{"formula": "ZrCu2Si2", "sg": "I4/mmm", "xc": "r2SCAN", "ΔEf [eV atom⁻¹]": -0.50}
{"formula": "monoclinic U2W3Si4", "sg": "P21/c, no. 14", "xc": "r2SCAN", "ΔEf [eV atom⁻¹]": -0.35}
{"formula": "tetragonal Ir2ZnB2", "sg": "I4/mmm, no. 139", "xc": "r2SCAN", "ΔEf [eV atom⁻¹]": -0.22}
{"formula": "LuOCl", "sg": "P4/nmm", "xc": "r2SCAN", "ΔEf [eV atom⁻¹]": -3.32, "lab value": "LuOCl (phase not stated): formation enthalpy -227 kcal/mol (298 K)"}
{"formula": "monoclinic Na7Lu8AuS16", "sg": "C2, no. 5", "xc": "r2SCAN", "ΔEf [eV atom⁻¹]": -2.01}
{"formula": "tetragonal NaTlBeF4", "sg": "I-4, no. 82", "xc": "r2SCAN", "ΔEf [eV atom⁻¹]": -2.87}
{"formula": "Y2PI2", "sg": "P-3m1", "xc": "vdW-DF3-opt2", "ΔEf [eV atom⁻¹]": -1.61}
{"formula": "trigonal PbO2", "sg": "P-3m1, no. 164", "xc": "rev-vdW-DF2", "ΔEf [eV atom⁻¹]": -0.79, "lab value": "PbO2 (P42/mnm): formation enthalpy -66.3 kcal/mol (298 K)"}
{"formula": "cubic NdNiBi", "sg": "F-43m, no. 216", "xc": "r2SCAN", "ΔEf [eV atom⁻¹]": -0.74}
{"formula": "Zn(BF4)F", "sg": "C2/c", "xc": "r2SCAN", "ΔEf [eV atom⁻¹]": -2.85}
{"formula": "Ba4IrPt3", "sg": "P-3m1", "xc": "r2SCAN", "ΔEf [eV atom⁻¹]": -0.70}
{"formula": "TiRh", "sg": "P4/mmm", "xc": "r2SCAN", "ΔEf [eV atom⁻¹]": -0.79, "lab value": "TiRh (phase not stated): formation enthalpy -143 kJ/mol (calorimetry at 1400 K, high-temperature mixing calorimetry)"}
{"formula": "tetragonal Ti2Ge2SbSe", "sg": "P4/nmm, no. 129", "xc": "r2SCAN", "ΔEf [eV atom⁻¹]": -0.65}
{"formula": "orthorhombic CaLu2S4", "sg": "Imma, no. 74", "xc": "r2SCAN", "ΔEf [eV atom⁻¹]": -2.35}
{"formula": "orthorhombic ThRh", "sg": "Cmcm, no. 63", "xc": "PBE", "ΔEf [eV atom⁻¹]": -0.94, "lab value": "formation enthalpy -232.6 kJ/mol, or -1.205 eV/atom (orthorhombic, 298 K)"}
{"formula": "orthorhombic Li2ZnS2", "sg": "Fdd2, no. 43", "xc": "r2SCAN", "ΔEf [eV atom⁻¹]": -1.25}
{"formula": "Y2Ni2Ga", "sg": "Immm", "xc": "r2SCAN", "ΔEf [eV atom⁻¹]": -0.55}
{"formula": "NiPtSi", "sg": "P-62m", "xc": "r2SCAN", "ΔEf [eV atom⁻¹]": -0.62}
{"formula": "tetragonal Zr3Cu4Si6", "sg": "I4/mmm, no. 139", "xc": "r2SCAN", "ΔEf [eV atom⁻¹]": -0.54}
{"formula": "PdBi", "sg": "P63/mmc", "xc": "r2SCAN", "ΔEf [eV atom⁻¹]": -0.30}
{"formula": "orthorhombic NaVN2", "sg": "Pna21, no. 33", "xc": "r2SCAN", "ΔEf [eV atom⁻¹]": -0.92}
{"formula": "monoclinic HfSe3", "sg": "P21/m, no. 11", "xc": "vdW-DF-cx", "ΔEf [eV atom⁻¹]": -1.03}
{"formula": "trigonal Cs2AuRhCl6", "sg": "P-3m1, no. 164", "xc": "r2SCAN", "ΔEf [eV atom⁻¹]": -1.29}
{"formula": "NaCl-type PaN", "xc": "PBE", "ΔEf [eV atom⁻¹]": -1.62}